r2SCAN+rVV10 predicts that HfBr4 adsorbed on Ru(0001) bearing a monolayer H overlayer in fcc hollows (molecularly adsorbed at 0.99 per nm²) has a slab deformation energy of 0.00 eV, a molecular deformation energy on adsorption of 0.00 eV, an interaction energy between the distorted adsorbate and distorted surface of -0.58 eV, a non-local van der Waals contribution to the adsorption energy of -0.47 eV, a ZPE change on adsorption of 0.01 eV and a harmonic wavenumber of the highest-frequency adsorbate mode of 277 cm⁻¹. r2SCAN+rVV10 predicts that the etch step (*Ge)(*GeH)2GeH + H2O(g) + H2O(g) → (*Ge)(*GeH)GeH(OH) + *GeH2 + H2O(g) (H2O breaking the Ge-Ge chain bond, with a second H2O as the proton's relay) on (110) surface of germanium with every outermost atom terminated by a single hydrogen atom (supercell cross-section 1.36 nm²) has a dipole change Δμ per cell along the outward surface normal (TS minus starting surface) of 0.10 e Å and a Δμ per cell along the outward normal (final minus initial surface, any gaseous product removed) of -0.15 e Å. PBEsol gives polar orthorhombic (Pca21) HfO2 with Sn on 3.12% of the cation sites and uncompensated vacancies on 1.56% of the O sites (stress-free, one quasi-random Hf31SnO63 cell, uniform polarization reversal with the polar and spacer layers swapping roles) (remark: the same calculation in r2SCAN+rVV10 missed its lab check; another path to the same state is lower; real films switch at far lower fields) a forward intrinsic coercive field (maximum-slope estimate from the switching path) of 15.7 MV/cm and an intrinsic E_c from the steepest slope of the path (backward) of 13.4 MV/cm. ωB97X-D3(BJ) predicts that gaseous SiH3(tBu) (name: (tert-butyl)silane) has a q_Hirshfeld(Si) of 0.29 e, a Hirshfeld charge per terminal H on the central Si atom of -0.08 e and a q_Hirshfeld(tBu) of -0.04 e.